r2SCAN with spin–orbit coupling predicts that n-type carriers in gallium titanium oxide Ga4TiO8 [C2/m] has a thermoelectric power (TEP) at 600 K with doping of 1e+18 per cubic centimetre of -712 uV/K, a thermoelectric power (TEP) at 600 K with doping of 1e+19 per cubic centimetre of -514 uV/K, a thermoelectric power (TEP) at 600 K with doping of 1e+20 per cubic centimetre of -317 uV/K and a thermoelectric power (TEP) at 600 K with doping of 1e+21 per cubic centimetre of -123 uV/K.
r2SCAN with spin–orbit coupling predicts that holes in As4HfPd4TiZr [Pm] (remark: The undoped crystal's own electrons and holes change the coefficient by 10 μV/K or more up to 10²⁰ per cm³ at 300 K, up to 10²¹ at 600 K and up to 10²¹ at 900 K, and the second set's often at heavier doping and lower temperature too. Those values hang on the overlap, and on giving electrons and holes the same relaxation time. r2SCAN can close a real gap. HSE06 gives these bands no gap) has a thermoelectric power (TEP) at 600 K with doping of 1e+18 per cubic centimetre of 15 uV/K, a thermoelectric power (TEP) at 600 K with doping of 1e+19 per cubic centimetre of 16 uV/K, a thermoelectric power (TEP) at 600 K with doping of 1e+20 per cubic centimetre of 25 uV/K and a thermoelectric power (TEP) at 600 K with doping of 1e+21 per cubic centimetre of 53 uV/K.
HSE06 with spin–orbit coupling predicts that holes in lithium calcium silicate [I-42m] has a thermoelectric power (TEP) at 600 K with doping of 1e+18 per cubic centimetre of 773 uV/K, a thermoelectric power (TEP) at 600 K with doping of 1e+19 per cubic centimetre of 575 uV/K, a thermoelectric power (TEP) at 600 K with doping of 1e+20 per cubic centimetre of 381 uV/K and a thermoelectric power (TEP) at 600 K with doping of 1e+21 per cubic centimetre of 211 uV/K.
HSE06 with spin–orbit coupling gives electrons in AgSc(SeO4)2 [C2/m] a thermoelectric power (TEP) at 600 K with doping of 1e+18 per cubic centimetre of -518 uV/K, a thermoelectric power (TEP) at 600 K with doping of 1e+19 per cubic centimetre of -324 uV/K, a thermoelectric power (TEP) at 600 K with doping of 1e+20 per cubic centimetre of -160 uV/K and a thermoelectric power (TEP) at 600 K with doping of 1e+21 per cubic centimetre of -75 uV/K.
HSE06 with spin–orbit coupling predicts that electrons in CuInGeSe4 [I-4] has a thermoelectric power (TEP) at 600 K with doping of 1e+18 per cubic centimetre of -371 uV/K, a thermoelectric power (TEP) at 600 K with doping of 1e+19 per cubic centimetre of -188 uV/K and a thermoelectric power (TEP) at 600 K with doping of 1e+20 per cubic centimetre of -91 uV/K.
r2SCAN with spin–orbit coupling gives n-type carriers in GeO8SrV2 [C2/c] a thermoelectric power (TEP) at 600 K with doping of 1e+18 per cubic centimetre of -786 uV/K, a thermoelectric power (TEP) at 600 K with doping of 1e+19 per cubic centimetre of -588 uV/K, a thermoelectric power (TEP) at 600 K with doping of 1e+20 per cubic centimetre of -389 uV/K and a thermoelectric power (TEP) at 600 K with doping of 1e+21 per cubic centimetre of -189 uV/K.
HSE06 with spin–orbit coupling gives holes in silver magnesium gallium fluoride AgMgGaF6 [P-31c] (remark: The holes are so heavy that they may hop rather than move in bands, which the calculation assumes) a thermoelectric power (TEP) at 600 K with doping of 1e+18 per cubic centimetre of 846 uV/K, a thermoelectric power (TEP) at 600 K with doping of 1e+19 per cubic centimetre of 648 uV/K, a thermoelectric power (TEP) at 600 K with doping of 1e+20 per cubic centimetre of 449 uV/K and a thermoelectric power (TEP) at 600 K with doping of 1e+21 per cubic centimetre of 249 uV/K.
r2SCAN with spin–orbit coupling predicts that holes in Ca2InO6Sb [P21/c] (remark: The holes are so heavy that they may hop rather than move in bands, which the calculation assumes) has a thermoelectric power (TEP) at 600 K with doping of 1e+18 per cubic centimetre of 817 uV/K, a thermoelectric power (TEP) at 600 K with doping of 1e+19 per cubic centimetre of 618 uV/K, a thermoelectric power (TEP) at 600 K with doping of 1e+20 per cubic centimetre of 420 uV/K and a thermoelectric power (TEP) at 600 K with doping of 1e+21 per cubic centimetre of 225 uV/K.
HSE06 with spin–orbit coupling predicts that holes in AgCuIn2Se2Te2 [C2] has a thermoelectric power (TEP) at 600 K with doping of 1e+18 per cubic centimetre of 538 uV/K, a thermoelectric power (TEP) at 600 K with doping of 1e+19 per cubic centimetre of 347 uV/K, a thermoelectric power (TEP) at 600 K with doping of 1e+20 per cubic centimetre of 183 uV/K and a thermoelectric power (TEP) at 600 K with doping of 1e+21 per cubic centimetre of 78 uV/K.
HSE06 with spin–orbit coupling gives n-type carriers in barium strontium magnesium antimonide BaSrMgSb2 [Cmc21] a thermoelectric power (TEP) at 600 K with doping of 1e+18 per cubic centimetre of -462 uV/K, a thermoelectric power (TEP) at 600 K with doping of 1e+19 per cubic centimetre of -268 uV/K and a thermoelectric power (TEP) at 600 K with doping of 1e+20 per cubic centimetre of -104 uV/K.
r2SCAN with spin–orbit coupling gives holes in γ-cadmium hydroxide a thermoelectric power (TEP) at 600 K with doping of 1e+18 per cubic centimetre of 854 uV/K, a thermoelectric power (TEP) at 600 K with doping of 1e+19 per cubic centimetre of 655 uV/K, a thermoelectric power (TEP) at 600 K with doping of 1e+20 per cubic centimetre of 457 uV/K and a thermoelectric power (TEP) at 600 K with doping of 1e+21 per cubic centimetre of 261 uV/K.
HSE06 with spin–orbit coupling gives n-type carriers in bismuth gallium oxide Bi2Ga4O9 [Pbam] a thermoelectric power (TEP) at 600 K with doping of 1e+18 per cubic centimetre of -562 uV/K, a thermoelectric power (TEP) at 600 K with doping of 1e+19 per cubic centimetre of -366 uV/K, a thermoelectric power (TEP) at 600 K with doping of 1e+20 per cubic centimetre of -184 uV/K and a thermoelectric power (TEP) at 600 K with doping of 1e+21 per cubic centimetre of -62 uV/K.
r2SCAN with spin–orbit coupling gives holes in Sr4Hf3ZrO12 [P-1] a thermoelectric power (TEP) at 600 K with doping of 1e+18 per cubic centimetre of 865 uV/K, a thermoelectric power (TEP) at 600 K with doping of 1e+19 per cubic centimetre of 666 uV/K, a thermoelectric power (TEP) at 600 K with doping of 1e+20 per cubic centimetre of 468 uV/K and a thermoelectric power (TEP) at 600 K with doping of 1e+21 per cubic centimetre of 271 uV/K.
HSE06 with spin–orbit coupling gives holes in magnesium zirconium platinum antimonide MgZrPt2Sb2 [I-42d] a thermoelectric power (TEP) at 600 K with doping of 1e+18 per cubic centimetre of 437 uV/K, a thermoelectric power (TEP) at 600 K with doping of 1e+19 per cubic centimetre of 273 uV/K and a thermoelectric power (TEP) at 600 K with doping of 1e+20 per cubic centimetre of 140 uV/K.
HSE06 with spin–orbit coupling predicts that n-type carriers in cadmium oxide [P3m1] has a thermoelectric power (TEP) at 600 K with doping of 1e+18 per cubic centimetre of -354 uV/K, a thermoelectric power (TEP) at 600 K with doping of 1e+19 per cubic centimetre of -172 uV/K and a thermoelectric power (TEP) at 600 K with doping of 1e+20 per cubic centimetre of -54 uV/K.
r2SCAN with spin–orbit coupling predicts that n-type carriers in gold scandium tin telluride AuScSnTe3 [P21/m] (remark: The undoped crystal's own electrons and holes change the coefficient by 10 μV/K or more up to 10¹⁸ per cm³ at 300 K, up to 10¹⁹ at 600 K and up to 10²⁰ at 900 K, and the second set's often at heavier doping and lower temperature too. Those values, of which some even have their sign reversed, hang on the gap, and on giving electrons and holes the same relaxation time. r2SCAN usually makes a gap too narrow. HSE06 gives these bands a gap of 0.54 eV) has a thermoelectric power (TEP) at 600 K with doping of 1e+18 per cubic centimetre of 27 uV/K, a thermoelectric power (TEP) at 600 K with doping of 1e+19 per cubic centimetre of -211 uV/K, a thermoelectric power (TEP) at 600 K with doping of 1e+20 per cubic centimetre of -220 uV/K and a thermoelectric power (TEP) at 600 K with doping of 1e+21 per cubic centimetre of -93 uV/K.
r2SCAN with spin–orbit coupling gives n-type carriers in copper(I) phosphate [I-42m] (remark: The undoped crystal's own electrons and holes change the coefficient by 10 μV/K or more up to 10²⁰ per cm³ at 300 K, up to 10²⁰ at 600 K and up to 10²⁰ at 900 K, and the second set's often at heavier doping and lower temperature too. Those values hang on the overlap, and on giving electrons and holes the same relaxation time. r2SCAN can close a real gap. HSE06 gives these bands a gap of 1.26 eV) a thermoelectric power (TEP) at 600 K with doping of 1e+18 per cubic centimetre of -28 uV/K, a thermoelectric power (TEP) at 600 K with doping of 1e+19 per cubic centimetre of -29 uV/K, a thermoelectric power (TEP) at 600 K with doping of 1e+20 per cubic centimetre of -33 uV/K and a thermoelectric power (TEP) at 600 K with doping of 1e+21 per cubic centimetre of -32 uV/K.
r2SCAN with spin–orbit coupling predicts that holes in lanthanum zinc germanide La2Zn6Ge3 [P-62m] (remark: The undoped crystal's own electrons and holes change the coefficient by 10 μV/K or more up to 10²⁰ per cm³ at 300 K, up to 10²⁰ at 600 K and up to 10²¹ at 900 K, and the second set's often at heavier doping and lower temperature too. Those values, of which some even have their sign reversed, hang on the overlap, and on giving electrons and holes the same relaxation time. r2SCAN can close a real gap. HSE06 gives these bands no gap) has a thermoelectric power (TEP) at 600 K with doping of 1e+18 per cubic centimetre of -39 uV/K, a thermoelectric power (TEP) at 600 K with doping of 1e+19 per cubic centimetre of -38 uV/K, a thermoelectric power (TEP) at 600 K with doping of 1e+20 per cubic centimetre of -29 uV/K and a thermoelectric power (TEP) at 600 K with doping of 1e+21 per cubic centimetre of 60 uV/K.
HSE06 with spin–orbit coupling gives n-type carriers in Ba2O8Si2Ti [P4bm] a thermoelectric power (TEP) at 600 K with doping of 1e+18 per cubic centimetre of -738 uV/K, a thermoelectric power (TEP) at 600 K with doping of 1e+19 per cubic centimetre of -540 uV/K, a thermoelectric power (TEP) at 600 K with doping of 1e+20 per cubic centimetre of -341 uV/K and a thermoelectric power (TEP) at 600 K with doping of 1e+21 per cubic centimetre of -139 uV/K.
HSE06 with spin–orbit coupling gives n-type carriers in Ge3La6S14 [P3] a thermoelectric power (TEP) at 600 K with doping of 1e+18 per cubic centimetre of -595 uV/K, a thermoelectric power (TEP) at 600 K with doping of 1e+19 per cubic centimetre of -397 uV/K, a thermoelectric power (TEP) at 600 K with doping of 1e+20 per cubic centimetre of -204 uV/K and a thermoelectric power (TEP) at 600 K with doping of 1e+21 per cubic centimetre of -47 uV/K.
r2SCAN with spin–orbit coupling gives holes in SnGe3Te4 [R3m] (remark: The undoped crystal's own electrons and holes change the coefficient by 10 μV/K or more up to 10¹⁸ per cm³ at 300 K, up to 10¹⁹ at 600 K and up to 10¹⁹ at 900 K, and the second set's often at heavier doping and lower temperature too. Those values hang on the gap, and on giving electrons and holes the same relaxation time. r2SCAN usually makes a gap too narrow. HSE06 gives these bands a gap of 0.17 eV) a thermoelectric power (TEP) at 600 K with doping of 1e+18 per cubic centimetre of 65 uV/K, a thermoelectric power (TEP) at 600 K with doping of 1e+19 per cubic centimetre of 189 uV/K and a thermoelectric power (TEP) at 600 K with doping of 1e+20 per cubic centimetre of 172 uV/K.
r2SCAN with spin–orbit coupling predicts that n-type carriers in zirconium titanium nickel antimonide ZrTi2Ni4Sb4 [I-42m] (remark: The undoped crystal's own electrons and holes change the coefficient by 10 μV/K or more up to 10¹⁸ per cm³ at 600 K and up to 10¹⁹ at 900 K, and the second set's often at heavier doping and lower temperature too. Those values hang on the gap, and on giving electrons and holes the same relaxation time. HSE06 gives these bands a gap of 0.92 eV) has a thermoelectric power (TEP) at 600 K with doping of 1e+18 per cubic centimetre of -645 uV/K, a thermoelectric power (TEP) at 600 K with doping of 1e+19 per cubic centimetre of -494 uV/K, a thermoelectric power (TEP) at 600 K with doping of 1e+20 per cubic centimetre of -299 uV/K and a thermoelectric power (TEP) at 600 K with doping of 1e+21 per cubic centimetre of -125 uV/K.
HSE06 with spin–orbit coupling gives holes in Ge2O6Ti [C2/c] a thermoelectric power (TEP) at 600 K with doping of 1e+18 per cubic centimetre of 783 uV/K, a thermoelectric power (TEP) at 600 K with doping of 1e+19 per cubic centimetre of 585 uV/K, a thermoelectric power (TEP) at 600 K with doping of 1e+20 per cubic centimetre of 387 uV/K and a thermoelectric power (TEP) at 600 K with doping of 1e+21 per cubic centimetre of 192 uV/K.
r2SCAN with spin–orbit coupling predicts that holes in thallium platinum selenide TlPt2Se3 [P-3m1] (remark: The undoped crystal's own electrons and holes change the coefficient by 10 μV/K or more up to 10¹⁸ per cm³ at 600 K and up to 10¹⁹ at 900 K, and the second set's often at heavier doping and lower temperature too. Those values hang on the gap, and on giving electrons and holes the same relaxation time. r2SCAN usually makes a gap too narrow. HSE06 gives these bands a gap of 0.92 eV) has a thermoelectric power (TEP) at 600 K with doping of 1e+18 per cubic centimetre of 580 uV/K, a thermoelectric power (TEP) at 600 K with doping of 1e+19 per cubic centimetre of 423 uV/K, a thermoelectric power (TEP) at 600 K with doping of 1e+20 per cubic centimetre of 236 uV/K and a thermoelectric power (TEP) at 600 K with doping of 1e+21 per cubic centimetre of 86 uV/K.
HSE06 with spin–orbit coupling gives holes in hafnium tin oxide HfSnO3 [R-3] a thermoelectric power (TEP) at 600 K with doping of 1e+18 per cubic centimetre of 502 uV/K, a thermoelectric power (TEP) at 600 K with doping of 1e+19 per cubic centimetre of 306 uV/K and a thermoelectric power (TEP) at 600 K with doping of 1e+20 per cubic centimetre of 131 uV/K.
HSE06 with spin–orbit coupling predicts that holes in zinc gallium oxide Zn2Ga2O5 [R3m] has a thermoelectric power (TEP) at 600 K with doping of 1e+18 per cubic centimetre of 782 uV/K, a thermoelectric power (TEP) at 600 K with doping of 1e+19 per cubic centimetre of 583 uV/K, a thermoelectric power (TEP) at 600 K with doping of 1e+20 per cubic centimetre of 385 uV/K and a thermoelectric power (TEP) at 600 K with doping of 1e+21 per cubic centimetre of 188 uV/K.
HSE06 with spin–orbit coupling predicts that holes in barium magnesium copper phosphide Ba3Mg2Cu2P4 [P-3m1] has a thermoelectric power (TEP) at 600 K with doping of 1e+18 per cubic centimetre of 527 uV/K, a thermoelectric power (TEP) at 600 K with doping of 1e+19 per cubic centimetre of 335 uV/K, a thermoelectric power (TEP) at 600 K with doping of 1e+20 per cubic centimetre of 141 uV/K and a thermoelectric power (TEP) at 600 K with doping of 1e+21 per cubic centimetre of 49 uV/K.
HSE06 with spin–orbit coupling predicts that n-type carriers in BH3Mg3O6 [P63/m] has a thermoelectric power (TEP) at 600 K with doping of 1e+18 per cubic centimetre of -552 uV/K, a thermoelectric power (TEP) at 600 K with doping of 1e+19 per cubic centimetre of -355 uV/K, a thermoelectric power (TEP) at 600 K with doping of 1e+20 per cubic centimetre of -171 uV/K and a thermoelectric power (TEP) at 600 K with doping of 1e+21 per cubic centimetre of -43 uV/K.
HSE06 with spin–orbit coupling gives holes in lithium silver germanide Li3Ag2Ge3 [Pn-3m] a thermoelectric power (TEP) at 600 K with doping of 1e+18 per cubic centimetre of -18 uV/K, a thermoelectric power (TEP) at 600 K with doping of 1e+19 per cubic centimetre of -17 uV/K, a thermoelectric power (TEP) at 600 K with doping of 1e+20 per cubic centimetre of -15 uV/K and a thermoelectric power (TEP) at 600 K with doping of 1e+21 per cubic centimetre of 15 uV/K.
HSE06 with spin–orbit coupling predicts that holes in AsBaF [Cmcm] has a thermoelectric power (TEP) at 600 K with doping of 1e+18 per cubic centimetre of 0 uV/K, a thermoelectric power (TEP) at 600 K with doping of 1e+19 per cubic centimetre of 0 uV/K, a thermoelectric power (TEP) at 600 K with doping of 1e+20 per cubic centimetre of 0 uV/K and a thermoelectric power (TEP) at 600 K with doping of 1e+21 per cubic centimetre of -2 uV/K.
r2SCAN with spin–orbit coupling predicts that n-type carriers in magnesium aluminum selenide Mg2Al2Se5 [P-3m1] has a thermoelectric power (TEP) at 600 K with doping of 1e+18 per cubic centimetre of -485 uV/K, a thermoelectric power (TEP) at 600 K with doping of 1e+19 per cubic centimetre of -306 uV/K, a thermoelectric power (TEP) at 600 K with doping of 1e+20 per cubic centimetre of -199 uV/K and a thermoelectric power (TEP) at 600 K with doping of 1e+21 per cubic centimetre of -90 uV/K.
HSE06 with spin–orbit coupling gives holes in barium strontium telluride Ba5SrTe6 [C2/m] a thermoelectric power (TEP) at 600 K with doping of 1e+18 per cubic centimetre of 568 uV/K, a thermoelectric power (TEP) at 600 K with doping of 1e+19 per cubic centimetre of 371 uV/K, a thermoelectric power (TEP) at 600 K with doping of 1e+20 per cubic centimetre of 188 uV/K and a thermoelectric power (TEP) at 600 K with doping of 1e+21 per cubic centimetre of 72 uV/K.